Computed values

* Cr2GaC (R3m): OFR2 density of states within about 0.2 eV of the Fermi energy 0.685 states/eV per atom, average electron speed at the Fermi level 2.840 10⁵ m/s